Calculated properties

B-covered Co(0001) surface (atomic B adlayer), surface cell area 0.85 nm²; optB88-vdW//rev-vdW-DF2 (remark: not checked against measurements; at best metastable in rev-vdW-DF2; lies above a mixture of thinner and denser layers in rev-vdW-DF2; may be far too high, as forms that rebuild the surface were set aside); ΔEf per adsorbate at 14.1 nm^-2 vs. BH₃(g) and H₂(g), mean -0.91 eV
N(CH₃)₂ adlayer on the Ni/Si-terminated NiSi(111) surface, surface cell area 1.16 nm²; optB88-vdW//rev-vdW-DF2 (remark: not checked against measurements); adsorbate formation energy, averaged over all adsorbates at 0.9/nm², with respect to CH₄(g), NH₃(g) and H₂(g) 0.56 eV; adsorbate formation energy, averaged over all adsorbates at 1.7/nm², with respect to CH₄(g), NH₃(g) and H₂(g) 0.56 eV; adsorbate formation energy, averaged over all adsorbates at 2.6/nm², with respect to CH₄(g), NH₃(g) and H₂(g) 0.56 eV; adsorbate formation energy, averaged over all adsorbates at 3.5/nm², with respect to CH₄(g), NH₃(g) and H₂(g) 0.68 eV; adsorbate formation energy, averaged over all adsorbates at 4.3/nm², with respect to CH₄(g), NH₃(g) and H₂(g) 0.82 eV; adsorbate formation energy, averaged over all adsorbates at 5.2/nm², with respect to CH₄(g), NH₃(g) and H₂(g) 1.03 eV
an adlayer of CH2CHCH2 on Pt(111), 1.29 nm² cell; optB88-vdW//rev-vdW-DF2; ΔEf per adsorbate at 0.8 nm^-2 vs. CH₄(g) and H₂(g), mean 1.67 eV; ΔEf per adsorbate at 1.6 nm^-2 vs. CH₄(g) and H₂(g), mean 1.73 eV; ΔEf per adsorbate at 2.3 nm^-2 vs. CH₄(g) and H₂(g), mean 1.78 eV; ΔEf per adsorbate at 3.1 nm^-2 vs. CH₄(g) and H₂(g), mean 1.83 eV; ΔEf per adsorbate at 3.9 nm^-2 vs. CH₄(g) and H₂(g), mean 1.99 eV; ΔEf per adsorbate at 4.7 nm^-2 vs. CH₄(g) and H₂(g), mean 2.28 eV
Al(CH₃) on Ni(111), surface cell area 0.85 nm²; r²SCAN+rVV10//rev-vdW-DF2 (remark: not checked against measurements; at best metastable in rev-vdW-DF2; lies above a mixture of thinner and denser layers in rev-vdW-DF2); mean formation energy per adsorbate at 11.8 per nm², against Al(s), CH₄(g) and H₂(g) -0.07 eV
Al-terminated Al₃Ta(110) with an adlayer of CH₃C, surface cell area 1.4 nm²; rev-vdW-DF2 (remark: not checked against measurements; the surface itself rearranges); ΔEf per adsorbate at 7.2 nm^-2 vs. CH₄(g) and H₂(g), mean 2.33 eV; ΔEf per adsorbate at 12.9 nm^-2 vs. CH₄(g) and H₂(g), mean 3.25 eV
an adlayer of CHC on Ru/Si-terminated CsCl-type RuSi(110), 0.97 nm² cell; RPBE//rev-vdW-DF2 (remark: not checked against measurements; the surface itself rearranges; at best metastable in rev-vdW-DF2); ΔEf per adsorbate at 9.3 nm^-2 vs. CH₄(g) and H₂(g), mean 4.61 eV
an adlayer of CH3O on Al-terminated Al3Ti(110), 1.4 nm² cell; optB88-vdW//rev-vdW-DF2 (remark: not checked against measurements; the surface itself rearranges; may be far too high, as forms that rebuild the surface were set aside); adsorbate formation energy, averaged over all adsorbates at 12.9/nm², with respect to CH₄(g), H₂O(g) and H₂(g) -0.07 eV
an adlayer of acac on Al/Co-terminated CoAl(110), 1.6 nm² cell, acac: acetylacetonate; rev-vdW-DF2 (remark: not checked against measurements; at best metastable in rev-vdW-DF2); adsorbate formation energy, averaged over all adsorbates at 2.5/nm², with respect to CH₄(g), H₂O(g) and H₂(g) 3.67 eV
adlayer of Cp on Ni-terminated δ-Ni2Si(100) (axes b < a < c), surface cell area 1.57 nm²; RPBE//rev-vdW-DF2 (remark: not checked against measurements; at best metastable in rev-vdW-DF2; a forced packing, past saturation); ΔEf per adsorbate at 5.1 nm^-2 vs. CH₄(g) and H₂(g), mean 7.65 eV
adlayer of TiCp on Al-terminated γ-TiAl(110), surface cell area 1.37 nm²; r²SCAN+rVV10//rev-vdW-DF2 (remark: not checked against measurements; the energy of spin polarization is rev-vdW-DF2's; the program warned about an electronic state; the slab's lower magnetic state isn't used); mean formation energy per adsorbate at 1.5 per nm², against Ti(s), CH₄(g) and H₂(g) 4.33 eV
an adlayer of CH3C on Al-terminated θ-CuAl2(001), 1.46 nm² cell; rev-vdW-DF2 (remark: not checked against measurements); ΔEf per adsorbate at 0.7 nm^-2 vs. CH₄(g) and H₂(g), mean 1.51 eV; ΔEf per adsorbate at 2.7 nm^-2 vs. CH₄(g) and H₂(g), mean 1.43 eV
an adlayer of CH on Co/Si-terminated CoSi(100), 1.17 nm² cell; optB88-vdW//rev-vdW-DF2 (remark: not checked against measurements; lies above a mixture of thinner and denser layers in rev-vdW-DF2); ΔEf per adsorbate at 8.5 nm^-2 vs. CH₄(g) and H₂(g), mean 1.82 eV
an adlayer of CN on Ru(10-11), 0.93 nm² cell; r²SCAN+rVV10//rev-vdW-DF2 (remark: a forced packing, past saturation); adsorbate formation energy, averaged over all adsorbates at 11.9/nm², with respect to CH₄(g), NH₃(g) and H₂(g) 2.75 eV; adsorbate formation energy, averaged over all adsorbates at 15.1/nm², with respect to CH₄(g), NH₃(g) and H₂(g) 3.42 eV
SiH/PtSi(011), Si-terminated (axes b < a < c), surface cell area 1.58 nm²; r²SCAN+rVV10//rev-vdW-DF2 (remark: not checked against measurements); ΔEf per adsorbate at 0.6 nm^-2 vs. SiH₄(g) and H₂(g), mean -0.24 eV; ΔEf per adsorbate at 2.5 nm^-2 vs. SiH₄(g) and H₂(g), mean -0.50 eV; ΔEf per adsorbate at 5.1 nm^-2 vs. SiH₄(g) and H₂(g), mean -0.48 eV; ΔEf per adsorbate at 7.6 nm^-2 vs. SiH₄(g) and H₂(g), mean -0.47 eV; ΔEf per adsorbate at 10.1 nm^-2 vs. SiH₄(g) and H₂(g), mean -0.46 eV; ΔEf per adsorbate at 11.4 nm^-2 vs. SiH₄(g) and H₂(g), mean -0.38 eV
N(CH₃)₂ adlayer on the Si-terminated C54 TiSi₂(111) surface, surface cell area 1.36 nm²; RPBE//rev-vdW-DF2 (remark: not checked against measurements; the surface itself rearranges; may be far too high, as forms that rebuild the surface were set aside); adsorbate formation energy, averaged over all adsorbates at 6.6/nm², with respect to CH₄(g), NH₃(g) and H₂(g) 3.21 eV; adsorbate formation energy, averaged over all adsorbates at 7.3/nm², with respect to CH₄(g), NH₃(g) and H₂(g) 3.46 eV; adsorbate formation energy, averaged over all adsorbates at 8.1/nm², with respect to CH₄(g), NH₃(g) and H₂(g) 3.92 eV; adsorbate formation energy, averaged over all adsorbates at 8.8/nm², with respect to CH₄(g), NH₃(g) and H₂(g) 4.50 eV
NH on W(110), surface cell area 1.14 nm²; rev-vdW-DF2 (remark: the surface itself rearranges; a forced packing, past saturation); ΔEf per adsorbate at 14.9 nm^-2 vs. NH₃(g) and H₂(g), mean -1.04 eV; ΔEf per adsorbate at 15.8 nm^-2 vs. NH₃(g) and H₂(g), mean -0.83 eV